Simulation summary

With r2SCAN meta-GGA, we obtain for FePd3 (R-3m) a magnetic moment at the Fe site of 3.31 μ_B. As measured, FePd3 (ordered, Pm-3m) has an ordered moment of 3.1 μB (for Fe).

Calculations on tetragonal ZrTiCu4 (P4/mmm, tetragonal) with r2SCAN meta-GGA yield a magnetic moment at the Zr site of -0.15 μ_B and a magnetic moment at the Ti site of 0.41 μ_B.

Calculations on VFe2Pt6 (Fmmm) with r2SCAN meta-GGA yield a magnetic moment at the V site of -1.56 μ_B and a magnetic moment at the Fe site of 3.31 μ_B.

With r²SCAN+rVV10, we obtain for tetragonal Rb4FeS4 (P42/nmc, tetragonal) a magnetic moment at the Fe site of 3.06 μ_B and a magnetic moment at the S site of 0.07 μ_B.

Calculations on hexagonal Cs2MnH6 (P63mc, hexagonal) with r2SCAN meta-GGA yield a magnetic moment at the Mn site of 2.38 μ_B.

Calculations on orthorhombic CaAc3Mn4O12 (Amm2, orthorhombic) with r²SCAN+U yield a magnetic moment at the Mn site of 3.31 μ_B.

With r²SCAN+rVV10, we obtain for trigonal Ce2AmBi3 (P-3m1, trigonal) a magnetic moment at the Ce site of 0.91 μ_B and a magnetic moment at the Am site of 6.41 μ_B.

With r²SCAN+U, we obtain for Rb3CeAc2O6 (C2/m) a magnetic moment at the Ce site of 0.93 μ_B.